First-principles data

Crystal & Space group & Functional & Average vacancy-set energy [eV] \\
\hline
Fe$_2$Co$_3$Ga & P$\bar{3}$m1, #164 & r²SCAN & 1.43 \\